First-principles data

1. HfTi2Ru2NiGa2Al (Amm2): DFT-PBEsol reflectance at 589 nm 57.29 %, refractive index at 589 nm 3.561, extinction coefficient at 589 nm 3.542, refractive index at 193 nm 1.332, extinction coefficient at 193 nm 2.119
2. Cu2ZnGa2Se5 (Cm): DFT-PBEsol reflectance at 589 nm 31.23 %, refractive index at 589 nm 3.160, extinction coefficient at 589 nm 1.037, refractive index at 193 nm 1.894, extinction coefficient at 193 nm 2.226
3. Cs2LiAgCl4 (P4mm): N12 reflectance at 589 nm 7.688 %, refractive index at 589 nm 1.767, extinction coefficient at 589 nm 0.000, refractive index at 193 nm 2.247, extinction coefficient at 193 nm 0.271
4. FeRuAl6 (Pmn2_1): DFT-PBEsol reflectance at 589 nm 48.90 %, refractive index at 589 nm 4.784, extinction coefficient at 193 nm 2.662
5. hafnium trialuminide (Fmmm): DFT-PBEsol reflectance at 589 nm 54.73 %, refractive index at 589 nm 5.031, refractive index at 193 nm 0.898, extinction coefficient at 193 nm 2.844
6. Sn4Zn4Te5Se3 (Cmm2): r2SCAN+rVV10 (remark: doubtful: the k-mesh, or the interpolation on it, may be too coarse) reflectance at 589 nm 46.50 %, refractive index at 589 nm 3.487, extinction coefficient at 589 nm 2.437
7. BaCoSe2O8 (C2/m): DFT-PBEsol (remark: doubtful: the cell isn't fully relaxed) reflectance at 589 nm 14.26 %, refractive index at 589 nm 2.206, extinction coefficient at 589 nm 0.112, refractive index at 193 nm 1.843, extinction coefficient at 193 nm 0.508
8. HfNb2B4 (Immm): DFT-r2SCAN reflectance at 589 nm 53.20 %, refractive index at 589 nm 3.425, refractive index at 193 nm 1.929, extinction coefficient at 193 nm 2.172
9. LaCo2Pt2Si (Cmmm): DFT-PBEsol (remark: doubtful) reflectance at 589 nm 60.69 %, extinction coefficient at 589 nm 3.711
10. Ag4TeS5 (I4/m): DFT-PBEsol reflectance at 589 nm 50.89 %, refractive index at 589 nm 3.019, extinction coefficient at 589 nm 2.905, refractive index at 193 nm 1.343, extinction coefficient at 193 nm 1.709
11. cubic Laves phase ZrMo2: DFT-PBEsol reflectance at 589 nm 66.15 %, refractive index at 589 nm 4.355, extinction coefficient at 589 nm 4.773, refractive index at 193 nm 1.015, extinction coefficient at 193 nm 2.884
12. HfTi2Ir2PdZnIn2 (Amm2): DFT (LDA) reflectance at 589 nm 55.20 %, refractive index at 589 nm 3.574, extinction coefficient at 589 nm 3.316, refractive index at 193 nm 1.357, extinction coefficient at 193 nm 2.137
13. Ag2Au3Sn (C2): DFT-r2SCAN reflectance at 589 nm 74.92 %, refractive index at 589 nm 1.591, extinction coefficient at 193 nm 1.581
14. Sn2Si5GeC2 (Cm): DFT-PBEsol reflectance at 589 nm 53.64 %, refractive index at 589 nm 4.123, extinction coefficient at 589 nm 3.054, refractive index at 193 nm 1.200, extinction coefficient at 193 nm 2.359
15. Zn4SbP3I4 (Cm): r2SCAN+D3(BJ) reflectance at 589 nm 22.73 %, refractive index at 589 nm 2.811, extinction coefficient at 589 nm 0.163, refractive index at 193 nm 1.664, extinction coefficient at 193 nm 1.828
16. TiMoGe4 (Pmn2_1): TPSS reflectance at 589 nm 50.22 %, refractive index at 589 nm 4.719, extinction coefficient at 589 nm 2.284, refractive index at 193 nm 1.489, extinction coefficient at 193 nm 3.186
17. La2Pt2In (P4/mbm): r2SCAN-L reflectance at 589 nm 47.16 %, refractive index at 589 nm 2.644, extinction coefficient at 589 nm 2.596, refractive index at 193 nm 1.159, extinction coefficient at 193 nm 2.160
18. zeta′-Au5Sn: DFT-PBEsol reflectance at 589 nm 69.21 %, refractive index at 589 nm 1.777, extinction coefficient at 589 nm 3.921, extinction coefficient at 193 nm 1.746
19. carborundum (P3m1), Be on the Si site (BeSi) (site 1 of 5), x_Be = 5%: rMS-RPBEl reflectance at 589 nm 14.03 %, refractive index at 589 nm 2.187, extinction coefficient at 589 nm 0.136, refractive index at 193 nm 3.774, extinction coefficient at 193 nm 1.419
20. Hf2Al5Ga (C222): DFT-r2SCAN reflectance at 589 nm 49.59 %, refractive index at 589 nm 4.732, extinction coefficient at 589 nm 2.166, refractive index at 193 nm 1.151, extinction coefficient at 193 nm 2.748
21. Cs2LiAgBrCl3 (Pmm2): DFT-r2SCAN reflectance at 589 nm 7.731 %, refractive index at 589 nm 1.770, extinction coefficient at 589 nm 0.000, refractive index at 193 nm 2.182, extinction coefficient at 193 nm 0.238
22. PtCoCu2Al4 (I4/mmm): DFT-r2SCAN reflectance at 589 nm 47.83 %, refractive index at 589 nm 3.147, extinction coefficient at 589 nm 2.633, extinction coefficient at 193 nm 2.168
23. SnPtTe4 (P-1): OFR2 reflectance at 589 nm 56.73 %, refractive index at 589 nm 3.661, extinction coefficient at 589 nm 3.481, refractive index at 193 nm 1.161, extinction coefficient at 193 nm 1.842
24. Heusler TiFe2Sn (Fm-3m): DFT-PBEsol reflectance at 589 nm 53.71 %, refractive index at 193 nm 1.765
25. BaCoS2O8 (C2/m): B3PW91 reflectance at 589 nm 5.152 %, refractive index at 589 nm 1.587, extinction coefficient at 589 nm 0.000, refractive index at 193 nm 1.742, extinction coefficient at 193 nm 0.018
26. BaInBi4 (F-43m): DFT-r2SCAN reflectance at 589 nm 62.93 %, refractive index at 589 nm 2.464, extinction coefficient at 589 nm 3.820, refractive index at 193 nm 0.609, extinction coefficient at 193 nm 1.771
27. Ba4IrS6 (R-3c): LAK reflectance at 589 nm 19.07 %, refractive index at 589 nm 2.549, extinction coefficient at 589 nm 0.046, refractive index at 193 nm 2.046, extinction coefficient at 193 nm 1.437
28. FeGe2 (P42/mnm): DFT (LDA) reflectance at 589 nm 45.94 %, refractive index at 589 nm 4.646, extinction coefficient at 589 nm 1.581, refractive index at 193 nm 1.269, extinction coefficient at 193 nm 2.667
29. ilmenite-type MgGeO3 (R-3): LAK reflectance at 589 nm 8.177 %, refractive index at 589 nm 1.801, extinction coefficient at 589 nm 0.000, refractive index at 193 nm 2.094, extinction coefficient at 193 nm 0.231; vs experiment: MgGeO3 (phase not stated): refractive index 1.741 (at 589 nm, least principal value)
30. CuGa2AsS2 (I-4m2), Ge on the Ga site (GeGa), 1 out of 10: DFT-PBEsol (remark: doubtful: the moment doesn't fit the electron count, so bands are partly filled on this k-mesh) reflectance at 589 nm 31.74 %, refractive index at 589 nm 3.417, extinction coefficient at 589 nm 0.716, refractive index at 193 nm 1.662, extinction coefficient at 193 nm 2.497
31. Mg3Cd5Si4 (P-43m): SCAN reflectance at 589 nm 53.55 %, extinction coefficient at 589 nm 2.410, extinction coefficient at 193 nm 2.074
32. CoAg3Ti2Al2 (C222): DFT (LDA) reflectance at 589 nm 52.18 %, refractive index at 589 nm 3.164, extinction coefficient at 589 nm 3.021, refractive index at 193 nm 1.330, extinction coefficient at 193 nm 2.185